Crystal  Space group  Case  Theory  Remark  ⁵⁵Mn principal hyperfine coupling constant of smallest magnitude [MHz]  Principal value of A(⁵⁵Mn) with the second-largest magnitude [MHz]  ⁵⁵Mn principal hyperfine coupling constant (largest in magnitude) [MHz]  Contact hyperfine coupling of manganese-55 arising from core spin polarization [MHz]
diamond-cubic germanium  Fd3̄m  Mn_Ge, at the measured lattice, charge -1, spin 2, about Cs symmetry, nucleus: Mn with 4 Ge at 2.46 to 2.50 Å, part of the defect and with the most spin  DFT-HSE06  transition-metal guests' couplings missed their lab check; the orbital term is left out, and may be large  -40.7  -44.3  -68.5  -265